First-principles data

[PBEsol+D3(BJ)] Ca3Cl2Cu2O4 (#139): density of states within about 0.4 eV of the Fermi energy = 0.146 states/eV per atom
[DFT (PBE)] Co3Fe (#164), P-3m1 configuration, 25% heteroatomic pairs: density of states within about 0.4 eV of the Fermi energy = 1.076 states/eV per atom, degree of spin polarisation around E_F = -58.11 %, highest spin moment of any atom = 2.486 Bohr magnetons, total energy with respect to the P-6m2-ordered phase = -1.500 meV per atom
[DFT (PBE)] AlInSb2 (#156): density of states within about 0.4 eV of the Fermi energy = 0.402 states/eV per atom
[optB88-vdW] Hf2Si8Ti3Zr3 (#25), pressurized to 12 GPa: density of states within about 0.4 eV of the Fermi energy = 0.501 states/eV per atom
[optB88-vdW] AgInI4 (R-3m): density of states within about 0.4 eV of the Fermi energy = 0.851 states/eV per atom
[DFT (PBE)] Al8CuNiW2 (#123): density of states within about 0.4 eV of the Fermi energy = 0.190 states/eV per atom
[AM05] C6Si3Ta2W (#156): density of states within about 0.4 eV of the Fermi energy = 0.352 states/eV per atom
[DFT (PBEsol)] Si8GeCSn6 (Cm), +2.4% uniaxial strain along [001], other dimensions held: density of states within about 0.4 eV of the Fermi energy = 0.220 states/eV per atom
[DFT (PBEsol)] Fe2PdRu (#123) (remark: doubtful): density of states within about 0.4 eV of the Fermi energy = 1.241 states/eV per atom, highest spin moment of any atom = 2.849 Bohr magnetons
[LAK] N6Nb3Ta2Ti (#8): density of states within about 0.4 eV of the Fermi energy = 0.323 states/eV per atom
[rev-vdW-DF2] Hf4S5SeTe2 (#156), fixed Mo4S5SeTe2 cell (remark: doubtful): density of states within about 0.4 eV of the Fermi energy = 0.545 states/eV per atom
[DFT (PBEsol)] Ag9AuInSn (#99), -1% strain applied along the [001] axis: density of states within about 0.4 eV of the Fermi energy = 0.283 states/eV per atom, elastic strain energy = 0.269 meV per atom, stress along the uniaxial loading direction (positive for tension) = -0.615 GPa